First-principles data

Calculations on the complex formed by a substitutional N impurity at the C site and antisite C on the Si sublattice (NC–CSi) in 4H-silicon carbide (space group P6₃mc) (4H polytype, charge +1, Cs symmetry) with PBEsol at r²SCAN's lattice yield a mean separation of the defect's carbon atom from 3 neighbouring carbon atoms of 1.524 Å and a mean N–Si distance (defect N to 3 Si neighbours) of 1.786 Å.